Simulation summary

| Crystal | Space group | Case | Functional | Enthalpy of solution of Zn substituting for Ta [eV] | E_sol(Zn_Ta) at the solubility limit [eV] | Change in supercell volume on replacing one tantalum atom with zinc [Å³] |
|---|---|---|---|---|---|---|
| Ta2N | P-31m | dilute Zn solute | r2SCAN meta-GGA | 1.92 | 2.07 | -0.5 |